ordered Ga0.875Al0.125P (F-43m) by ensemble Monte Carlo (on r²SCAN's valleys corrected by HSE06) (remark: with couplings borrowed from higher states) -> percentage fall in electron velocity from its maximum on doubling the field 12 %, maximum electron drift velocity 0.97 10⁷ cm/s, field E at which electron vd reaches 90% of v_max 67 kV/cm, MC-simulated electron mobility μn along the applied field 300 cm² V⁻¹ s⁻¹, average electron energy at 100 kV/cm 0.149 eV, electron v_avg from x = 0 to 50 nm under an applied field of 100 kV/cm 1.01 10⁷ cm/s
ZnSc2O4 (Fd-3m) by ensemble Monte Carlo (on r²SCAN's valleys corrected by HSE06) -> percentage fall in electron velocity from its maximum on doubling the field 33 %, maximum electron drift velocity 1.72 10⁷ cm/s, field E at which electron vd reaches 90% of v_max 450 kV/cm, MC-simulated electron mobility μn along the applied field 180 cm² V⁻¹ s⁻¹, field E_peak of maximum electron drift velocity 650 kV/cm, average electron energy at 300 kV/cm 0.079 eV
TlGaTe2 (I4/mcm) by ensemble Monte Carlo (on r²SCAN's valleys corrected by HSE06) (remark: with couplings borrowed from higher states) -> percentage fall in electron velocity from its maximum on doubling the field 13 %, maximum electron drift velocity 0.37 10⁷ cm/s, field E at which electron vd reaches 90% of v_max 59 kV/cm, MC-simulated electron mobility μn along the applied field 67 cm² V⁻¹ s⁻¹, average electron energy at 20 kV/cm 0.044 eV, electron v_avg from x = 0 to 50 nm under an applied field of 20 kV/cm 0.13 10⁷ cm/s
InSbTe3 (R3m) by ensemble Monte Carlo (on r²SCAN's valleys corrected by HSE06) -> percentage fall in electron velocity from its maximum on doubling the field 12 %, maximum electron drift velocity 0.446 10⁷ cm/s, field E at which electron vd reaches 90% of v_max 22 kV/cm, MC-simulated electron mobility μn along the applied field 270 cm² V⁻¹ s⁻¹, electron v_avg from x = 0 to 50 nm under an applied field of 100 kV/cm 0.57 10⁷ cm/s